Simulation summary

We ran PET-OMAD-S (machine-learned potential) on Ga3AlN3Sb (space group P3m1) and found that its formation energy from the elements is -0.5 eV atom⁻¹.

We ran AM05 on Ba2ZrSnO6 (space group P4/mmm) and found that its directional harmonic mean hole mass ⟨1/m_h*⟩⁻¹ is 1.291 m_e.